Calculated properties

Formula; Symmetry; System; Theory; Remark; Result
orthorhombic TaIr; Pmma; crystal structure from r²SCAN, cell edges b, c, a in order of increasing length; LAK + Boltzmann transport with a constant mean free path; "the same calculation in r2SCAN missed its lab check; a component's sign depends on the scattering that is assumed"; "ordinary Hall coefficient for B ∥ a and ωcτ ≪ 1 at 295 K (RH < 0 for electrons) -0.263 ×10⁻¹⁰ m³/C; ordinary low-field Hall coefficient RH for B ∥ b at 295 K (negative for electrons) 0.325 ×10⁻¹⁰ m³/C; ordinary Hall coefficient R0 in the low-field limit (T = 295 K, H ∥ c, negative for electrons) 0.587 ×10⁻¹⁰ m³/C; directionally averaged low-field Hall coefficient R0 at T = 295 K 0.216 ×10⁻¹⁰ m³/C"
LuNiGe; Pnma; r2SCAN structure, axes b < a < c; r2SCAN with spin–orbit coupling + Boltzmann transport with a constant relaxation time; "the same calculation in r2SCAN missed its lab check on Hall coefficients for a constant mean free path; so anisotropic that a polycrystal's value can lie far from the mean"; "ordinary Hall coefficient for B ∥ a and ωcτ ≪ 1 at 295 K (RH < 0 for electrons) 5.91 ×10⁻¹⁰ m³/C; ordinary low-field Hall coefficient RH for B ∥ b at 295 K (negative for electrons) 0.745 ×10⁻¹⁰ m³/C; ordinary Hall coefficient R0 in the low-field limit (T = 295 K, H ∥ c, negative for electrons) 2.82 ×10⁻¹⁰ m³/C; directionally averaged low-field Hall coefficient R0 at T = 295 K 3.16 ×10⁻¹⁰ m³/C"
TaNiB2; Pnma; r2SCAN structure, axes b < a < c; r2SCAN with spin–orbit coupling + Boltzmann transport with a constant relaxation time; "the same calculation in r2SCAN missed its lab check on Hall coefficients for a constant mean free path; a component's sign depends on the scattering that is assumed; so anisotropic that a polycrystal's value can lie far from the mean"; "ordinary Hall coefficient for B ∥ a and ωcτ ≪ 1 at 295 K (RH < 0 for electrons) 0.529 ×10⁻¹⁰ m³/C; ordinary low-field Hall coefficient RH for B ∥ b at 295 K (negative for electrons) 8.83 ×10⁻¹⁰ m³/C; ordinary Hall coefficient R0 in the low-field limit (T = 295 K, H ∥ c, negative for electrons) -0.553 ×10⁻¹⁰ m³/C; directionally averaged low-field Hall coefficient R0 at T = 295 K 2.94 ×10⁻¹⁰ m³/C"
orthorhombic Pd3Pb2As; Cmc21; r²SCAN geometry, cell setting with c < b < a; PBEsol + Boltzmann transport with a constant mean free path; the same calculation in r2SCAN missed its lab check; "ordinary Hall coefficient for B ∥ a and ωcτ ≪ 1 at 295 K (RH < 0 for electrons) -4.68 ×10⁻¹⁰ m³/C; ordinary low-field Hall coefficient RH for B ∥ b at 295 K (negative for electrons) -3.42 ×10⁻¹⁰ m³/C; ordinary Hall coefficient R0 in the low-field limit (T = 295 K, H ∥ c, negative for electrons) -2.48 ×10⁻¹⁰ m³/C; directionally averaged low-field Hall coefficient R0 at T = 295 K -3.53 ×10⁻¹⁰ m³/C"
orthorhombic LaPd2Ga; Pnma; r²SCAN geometry, cell setting with c < b < a; HSE06 + Boltzmann transport with a constant relaxation time; "the same calculation in r2SCAN missed its lab check on Hall coefficients for a constant mean free path; a component's sign depends on the scattering that is assumed"; "ordinary Hall coefficient for B ∥ a and ωcτ ≪ 1 at 295 K (RH < 0 for electrons) 3.38 ×10⁻¹⁰ m³/C; ordinary low-field Hall coefficient RH for B ∥ b at 295 K (negative for electrons) 1.34 ×10⁻¹⁰ m³/C; ordinary Hall coefficient R0 in the low-field limit (T = 295 K, H ∥ c, negative for electrons) 3.81 ×10⁻¹⁰ m³/C; directionally averaged low-field Hall coefficient R0 at T = 295 K 2.85 ×10⁻¹⁰ m³/C"
Sc3Ni2Si3; Cmcm; r2SCAN structure, axes a < b < c; HSE06 + Boltzmann transport with a constant mean free path; the same calculation in r2SCAN missed its lab check; "ordinary Hall coefficient for B ∥ a and ωcτ ≪ 1 at 295 K (RH < 0 for electrons) -5.86 ×10⁻¹⁰ m³/C; ordinary low-field Hall coefficient RH for B ∥ b at 295 K (negative for electrons) 7.09 ×10⁻¹⁰ m³/C; ordinary Hall coefficient R0 in the low-field limit (T = 295 K, H ∥ c, negative for electrons) 8.63 ×10⁻¹⁰ m³/C; directionally averaged low-field Hall coefficient R0 at T = 295 K 3.29 ×10⁻¹⁰ m³/C"
cubic Au4Al; P213; crystal structure from r2SCAN; HSE06 + Boltzmann transport with a constant relaxation time; "the same calculation in r2SCAN missed its lab check on Hall coefficients for a constant mean free path; the mean Hall coefficient's sign depends on the scattering that is assumed"; normal Hall coefficient at 295 K (low field, negative for n-type conduction) -2.11 ×10⁻¹⁰ m³/C
hafnium tin carbide MAX phase; P63/mmc; crystal structure from r2SCAN; PBEsol + Boltzmann transport with a constant relaxation time; the same calculation in r2SCAN missed its lab check on Hall coefficients for a constant mean free path; "ordinary Hall coefficient for B ∥ a and ωcτ ≪ 1 at 295 K (RH < 0 for electrons) -3.07 ×10⁻¹⁰ m³/C; ordinary Hall coefficient R0 in the low-field limit (T = 295 K, H ∥ c, negative for electrons) -0.984 ×10⁻¹⁰ m³/C; directionally averaged low-field Hall coefficient R0 at T = 295 K -2.37 ×10⁻¹⁰ m³/C"